Calculated properties

Compound & Symmetry & System & Method & Remark & Result \\
\hline
a-GaZnO (Ga:Zn = 1:2) & - & Ga atom (bonded to 4 O; 3.41 Å from the defect) at an O vacancy holding one H (charge +1; as H on metal; the missing O was bonded to 1 Ga and 2 Zn; nearest metals Ga at 1.8 Å, Zn at 1.9 Å, Zn at 2.6 Å, Zn at 3.4 Å and Ga at 3.4 Å) & LAK on r2SCAN geometries & such values missed their lab check; a learned potential made the glass & ⁷¹Ga quadrupolar coupling constant C_Q -18.3 MHz \\
amorphous In2O3 & - & O atom (bonded to 4 In; 3.59 Å from the defect) at an O vacancy with one H 3.3 Å away (charge -1; as H on metal; the missing O was bonded to 3 In; the metals nearest to the vacant site are In at 1.4 Å, In at 1.9 Å, In at 2.3 Å, In at 3.1 Å and In at 3.8 Å) & HSE06 on r2SCAN geometries & such values missed their lab check; a learned potential made the glass; metals trap two of the electrons, and in HSE06 such forms are almost never as stable as charge +1 & C_Q (e²qQ/h) of ¹⁷O 2.58 MHz \\
AlN & - & Ca–Hf defect pair (Ca_Al–Hf_Al), charge +1, spin 1/2, about C1 symmetry, nucleus: N with 4 Al at 1.85 to 1.90 Å, 2.78 Å from the atom with the most spin & DFT-HSE06 & - & PAW-sphere p spin population of the atom 0.040 electrons \\
a-InGaZnO (In:Ga:Zn = 2:3:1) & - & O atom (bonded to 2 In, 1 Ga and 1 Zn; 1.82 Å from the defect) at interstitial H (charge +1; as a hydroxyl; nearest metals Ga at 2.5 Å, Zn at 2.6 Å, Zn at 2.8 Å, In at 2.9 Å and In at 2.9 Å) & HSE06 on r2SCAN geometries & such values missed their lab check; a learned potential made the glass & C_Q (e²qQ/h) of ¹⁷O -1.83 MHz \\
hydroxylated wurtzite ZnO(0001), with 5.6 bridging OH per nm² & - & C atom (bonded to H, 2 C and Hf) of intact adsorbed HfCp(NMe2)3, coverage 0.92 per nm² & r2SCAN on r2SCAN+rVV10 geometries & the slab has an unscreened polarization field; partly dissociated, with a bond stretched by over 18%; a bond of the surface opens & Bader atomic charge q(C) in the electronic ground state -0.30 e; Q_Bader of C (final state, incl. core-hole charge) -1.32 e; adsorbate Bader electron gain in the core-hole state (overstates charge transfer) 0.14 \\
uncovered (100) face of copper & - & Mo atom (in C5MoO5; bonded to 5 C, and to 4 Cu of the surface) of reacted Mo(CO)6 (split into C5MoO5 (on Cu) and CO (on Cu)), coverage 0.99 per nm² & r2SCAN+rVV10 & other products may be lower & distance from Mo to its nearest bonded C neighbour 2.00 Å; max. Mo-C bond distance 2.06 Å; Mo(adsorbate)-Cu(surface) bond distance 2.71 Å; height z (z = 0 at the top heavy atom of the adsorbate-free surface) 2.1 Å \\
α-cristobalite SiO2(101) with 4.9 single silanols per nm² & - & reaction O-Si(OEt)3* + O3 → O-Si(OEt)2(OCHMe-OOOH)* (oxidant's insertion; following O-H* + Si(OEt)4 → O-Si(OEt)3* + EtOH; the grafted Si is bonded to one O of the surface), 1.63 nm² cell & RPBE//r2SCAN+rVV10 & not checked against measurements; one determinant describes ozone poorly & forward reaction barrier from the adsorbed state 0.54 eV; ETS relative to separated reactants 0.67 eV; reverse activation energy 2.28 eV; overall reaction barrier, maximum energy rise from any state to a subsequent state 0.67 eV \\
second transition state for cleavage of the Ge–O bond in the GeO2 cluster model Ge(OH)3-OGe(OH)3 by HF2⁻ in water & - & 6 further explicit waters, etchant at 1 mol/L, associative path; at this point: H transfer & B3LYP-D4/C-PCM & - & d(Ge–O) for the bond to the leaving group 1.967 Å; imaginary frequency magnitude 626 cm-1 \\
PtAl2 & Fm-3m, No. 225 & vacancy-assisted Ge migration, on Al's site, paired with a vacancy of Al & optB86b-vdW on r2SCAN geometries & the same calculation in r2SCAN missed its lab check & extrinsic diffusion activation energy (fixed vacancy concentration) 0.95 eV \\
amorphous Ga-Zn oxide (Ga:Zn = 5:1) & - & O atom (bonded to 2 Ga and 1 Zn at 1.92 to 1.96 Å), defect-free, quenched sample 4 & LAK on r2SCAN geometries & such values missed their lab check; a learned potential made the glass; the sign means little, as η is near 1 & C_Q (e²qQ/h) of ¹⁷O -3.31 MHz \\
HfF4 + H → HfF3 + HF reaction with all species adsorbed on Hf/N-terminated HfN(100) & - & - & harmonic transition-state theory on optB88-vdW//rev-vdW-DF2 & the same calculation in rev-vdW-DF2 missed its lab check on barriers; a lower path, on which other bonds change too, may exist; freeing the products takes more than this barrier; a lower minimum lies just before the saddle; only an estimate, as no saddle converged; a reactant or product has no intact minimum & common logarithm of the rate constant of the forward reaction in s⁻¹ per site, at 200 °C and unit coverages -17.0; common logarithm of the rate constant of the forward reaction in s⁻¹ per site, at 300 °C and unit coverages -11.6; common logarithm of the rate constant of the forward reaction in s⁻¹ per site, at 400 °C and unit coverages -7.8 \\
first TS of the aqueous Hf(OH)3-OHf(OH)3 + HF reaction (Hf-O bond breaking, cluster model of HfO2) & - & no further explicit waters, etchant at 1 mol/L, a path on which the metal first binds the new group; at this point: Hf-F forms and H transfer & B3LYP-D4/C-PCM & - & d(Hf–O) for the bond to the leaving group 1.979 Å; imaginary frequency magnitude 67 cm-1; length of the partially formed Hf-F bond 3.156 Å; angle between the forming bond and the leaving-group bond 83 ° \\